First-principles data

At the r²SCAN+U level, the strontium magnesium titanium oxide SrMg$_{30}$TiO$_{32}$ (#123) shows a strontium electric field gradient (V$_{zz}$) of 0.35 ×10²¹ V/m², a Sr-site field-gradient asymmetry parameter of 0.00, an absolute value of the nuclear quadrupole coupling constant of strontium of 2.60 MHz, a highest ν$_{NQR}$(Sr) of 0.434 MHz, a titanium electric field gradient (V$_{zz}$) of -5.82 ×10²¹ V/m² and a Ti-site field-gradient asymmetry parameter of 0.00. At the r2SCAN meta-GGA level, the Ti-Pd-Zn compound Ti$_{3}$Pd$_{2}$Zn$_{3}$ (#71) shows a shortest Pd–Zn distance of 2.69 Å, a shortest Ti–Pd distance of 2.70 Å and a shortest Ti–Zn distance of 2.76 Å. According to r2SCAN meta-GGA, ordered Zr$_{0.5}$Ti$_{0.5}$Mo$_{7}$ (#65) has a titanium electric field gradient (V$_{zz}$) of -0.36 ×10²¹ V/m², a Ti-site field-gradient asymmetry parameter of 0.77, an absolute value of the nuclear quadrupole coupling constant of titanium of 2.15 MHz and a highest ν$_{NQR}$(Ti) of 0.431 MHz. At the r²SCAN+U level, Rb2Co2O3 (Pnma) shows a number of electrons in occupied 4p states per Rb atom of 6.0, an occupied Rb 4p band centre relative to the VBM of -10.93 eV, a number of electrons in occupied 3d states per Co atom of 7.2, an occupied Co 3d band centre relative to the VBM of -3.26 eV, a number of electrons in occupied 2p states per O atom of 5.2 and an occupied O 2p band centre relative to the VBM of -3.09 eV. According to r2SCAN meta-GGA, the Sc-Pd compound Sc$_{3}$Pd (#62) has an unscreened Drude plasma frequency ħω_p of 1.96 eV, a minimum unscreened plasma energy over polarizations of 1.82 eV, a lowest plasmon frequency of 12.16 eV, a plasmonic quality factor −ε$_{1}$/ε$_{2}$ at 633 nm of 0.15, a solar absorptance α$_{s}$ (opaque) of 46 % and a light transmittance τ$_{v}$ of a 10 nm layer of 29 %. According to r2SCAN meta-GGA, the Ni-Bi compound NiBi$_{2}$ (#12) has a N(E$_{F}$) with SOC of 0.48 per eV per atom. At the r²SCAN+rVV10 level, Bi1 C1 Ti2 (#59) shows an unscreened Drude plasma frequency ħω_p of 3.34 eV, a minimum unscreened plasma energy over polarizations of 1.48 eV, a lowest plasmon frequency of 15.62 eV, a solar absorptance α$_{s}$ (opaque) of 48 %, a light transmittance τ$_{v}$ of a 10 nm layer of 26 % and a width of the hyperbolic frequency range of 0.10 eV. At the r2SCAN meta-GGA level, BaSn(SO4)2 (P-3) shows an average electron effective mass of 2.10 m_e. According to r2SCAN meta-GGA, Ba2LaIrO6 (Fm-3m) has a modulus of elasticity in shear of 49.1 GPa, a Young's modulus of elasticity of 132 GPa, a Poisson ratio (ν) of 0.34, a ρ of 7.37 g cm⁻³, a bulk modulus of 138 GPa and a universal anisotropy of 2.1. According to r2SCAN meta-GGA, LaCoCuGe2 (I-4m2) has an optical reflectivity R at 450 nm of 45 %, an optical reflectivity R at 550 nm of 47 %, an optical reflectivity R at 633 nm of 48 % and an optical reflectivity R at 650 nm of 49 %. According to r²SCAN+rVV10, the potassium ruthenium chloride KRuCl$_{6}$ (#148) has a separation of the two highest valence bands in the VBM spin channel of 0.00 eV. According to r2SCAN meta-GGA, the La-Mg-Ni compound LaMg$_{2}$Ni$_{2}$ (#12) has an interband ε$_{2}$ at 3 eV of 12 and an interband ε$_{2}$ at 5 eV of 4.5. At the r2SCAN meta-GGA level, SrSO4 (P21/c) shows an energy above the convex hull of 0.0 meV/atom, an E$_{coh}$ of 5.11 eV/atom and a ρ of 3.82 g cm⁻³. In experiments on SrSO4 (celestite, Pnma), the density is 4 g/cm³ (specific gravity). According to r2SCAN meta-GGA, CePt5 (P6/mmm) has a bare plasma frequency ω$_{pl}$ of 4.17 eV, a root mean square (RMS) electron velocity on the Fermi surface of 3.56 ×10⁵ m/s, an interconnect figure of merit ρλ of 11.4 ×10⁻¹⁶ Ω m², a plasma frequency along the direction where it is lowest of 3.64 eV, a largest intraband plasma frequency of 5.05 eV and a ρ × λ (best axis) of 8.20 ×10⁻¹⁶ Ω m². According to r2SCAN meta-GGA, ordered Ba$_{0.75}$Ca$_{0.25}$B$_{6}$ (#123) has a bulk modulus B of 151 GPa. According to r2SCAN meta-GGA, CuInGeS4 (I-4) has an absolute value of the nuclear quadrupole coupling constant of indium of 32.3 MHz, a highest ν$_{NQR}$(In) of 5.38 MHz, a germanium electric field gradient (V$_{zz}$) of 0.55 ×10²¹ V/m², a Ge-site field-gradient asymmetry parameter of 0.00, an absolute value of the nuclear quadrupole coupling constant of germanium of 2.58 MHz and a highest ν$_{NQR}$(Ge) of 0.431 MHz.